{"formula": "CdSe", "sg": "F-43m", "case": "in tension along [111], other stresses relaxed", "xc": "HSE06 on r2SCAN geometries", "remark": "the same calculation in r2SCAN missed its lab check", "theoretical tensile strength (estimated at the strain of the r2SCAN stress peak) [GPa]": 8.08}
{"formula": "SiI3OCH3 bound to the Si-terminated (210) face of HfSi (unit cell with b < c < a)", "xc": "r2SCAN+rVV10//rev-vdW-DF2", "remark": "the same calculation in rev-vdW-DF2 missed its lab check; an adsorbate has partly split; some starts fell apart, so it may be short-lived", "E_ads (negative if bound) [eV]": -2.57, "formation energy w.r.t. CH4(g), H2O(g), SiH4(g), HI(g) and H2(g) [eV]": -4.36}
{"formula": "fluorinated m-HfO2(-111) with 18.3 F/nm²", "case": "etch step *HfF4 + *O + HF(g) + HF(g) → *HfF4-F + *O-H + HF(g) (HF splitting its H-F bond over HfF4 and O, with a second HF as the proton's relay), initial Hf site coordination: 3 O at 1.96/1.98/2.22 Å + 4 F at 2.01/2.05/2.14/2.34 Å, A_cell = 1.31 nm²", "xc": "r2SCAN+rVV10", "remark": "not checked against measurements; the product is barely a minimum; the surface is metastable, as it has a lower form", "reaction energy from the separated reactants to the adsorbed products, before desorption [eV]": -0.13}
{"formula": "zinc-blende GaAs", "sg": "F-43m, No. 216", "case": "interstitial C (C_i), charge +1, C2v symmetry, local vibrational mode: the highest of 2, mainly a stretch of Ga-C", "xc": "r²SCAN", "harm. freq. [cm^-1]": 759, "harmonic mode frequency ω (64-site supercell, Brillouin zone sampled at one point) [cm^-1]": 751, "harmonic wavenumber ν̃ with the defect's carbon-12 atom replaced by carbon-13 [cm^-1]": 732}
{"formula": "substitutional P at the S site in a freestanding 2H-MoS2 monolayer under a compressive biaxial strain of 2%", "xc": "rev-vdW-DF2", "remark": "such values missed their lab check", "trap level Et − Ev (0/1-) [eV]": 0.49, "trap depth Ec − Et (0/1-) [eV]": 1.32, "Fermi-level position of the 0/-1 charge-state transition, with the vacuum level as zero [eV]": -5.57}
{"formula": "hexagonal La2O3", "sg": "P-3m1", "case": "Hf on La's site next to Zr on La's site, charge +1, spin 1/2, about Cs symmetry", "xc": "PBEsol on HSE06 geometries", "remark": "this charge is never the stable one", "total hafnium spin population [electrons]": 0.01, "total lanthanum spin population [electrons]": 0.42, "total oxygen spin population [electrons]": 0.42, "total zirconium spin population [electrons]": 0.16}
{"formula": "substoichiometric polar Pca2_1 HfO2 with uncompensated oxygen vacancies occupying 3.12% of the O sublattice", "case": "(111) film, 0% biaxial strain, Hf32O62 supercell, uniform switching with polar and spacer layers exchanging roles", "xc": "HSE06 on r2SCAN+rVV10 geometries", "remark": "not checked against measurements; may be too low, as this method's own top may lie elsewhere; another path to the same state is lower", "ferroelectric switching barrier [meV per formula unit]": 68.6}
{"formula": "Si0.5Ge0.5(100)-(2×1), with one H on each dimer atom", "case": "reaction Si-H* + SiH3(NiPr2) → Si-SiH3* + HNiPr2 (ligand exchange on a hydrogen-ended surface), 1.22 nm² cell", "xc": "RPBE//r2SCAN+rVV10", "remark": "not checked against measurements; a higher saddle may lie on the way; one random arrangement of the alloy; the by-product is still bonded", "backward barrier from the adsorbed products [eV]": 0.45}